DFT results

According to DFT-PBEsol, a gallium-for-copper substitution (GaCu) in stannite Cu2CdGeSe4 (No. 121) (1/8 substitution) has a calculated electronic gap between occupied and empty levels of 0.000 eV.

At the HISS level, monoclinic Y2O3 (No. 12) shows a calculated min. direct gap of 6.659 eV. Measurements on Y2O3 (cubic, Ia-3) find a band gap of 5.6 eV.

According to DFT-r2SCAN, the Ti7Sn4 (10-11) surface (No. 166) (4.8 Å thick) has a surface energy per unit area of 1.57 J m⁻².

According to DFT-r2SCAN, a bismuth-for-tin substitution (BiSn) (site 3 of 3) in ordered Sn0.25Si0.75 (No. 6) (1/6 substitution) has a density of electronic states g(E) within roughly 0.4 eV on either side of the Fermi level of 0.190 states/eV per atom.

According to DFT-HSE06, an indium-for-lead substitution (InPb) (site 2 of 3) in ordered PbSe0.75Te0.25 (No. 44) (1/16 substitution) (remark: doubtful: it includes the strain energy of another functional's geometry) has a substitutional energy of 0.50 eV.

According to DFT-HSE06, Sc5PtIn4 (No. 123) has a calculated electronic band gap of 0.00 eV.

According to LAK, MnCoFe2Pd6Ni6 (I4mm) has a magnetization M of 1.19 μB/atom.

According to DFT-PBEsol, neutral carbon in an interstitial position (C_i) in Pt2NiAgCu8 (No. 10) (24-atom cell, chemical potentials of the pure elements) has an energy of formation of 1.29 eV.

At the DFT-HSE06 level, ordered Cd0.6Zn0.4Se0.4Te0.6 (No. 160) shows a lattice constant a of 4.403 Å, a cell parameter along the c axis of 53.97 Å, a mass density of 5.546 g/cc, an avg. NN distance rNN of 2.640 Å and a minimum nearest-neighbour distance of 2.468 Å.

At the DFT-r2SCAN level, In3GaScAlP6 (C2) shows an onset energy of strong light absorption (abs. coeff. 10/μm) of 2.555 eV, a reflectance R at λ = 589 nm of 32.59 %, an index of refraction at 589 nm of 3.660, an extinction coefficient κ (λ = 589 nm) of 0.054, an index of refraction at 193 nm of 1.593 and an extinction coefficient κ (λ = 193 nm) of 2.388.

According to DFT-HSE06, the MgY2 (001) surface (No. 63) (10.8 Å thick) (remark: doubtful: it includes the strain energy of another functional's geometry) has a surface energy per unit area of 1.01 J m⁻².

According to SevenNet-0 (machine-learned potential), La3IrAu (No. 63) has a K0 of 46 GPa.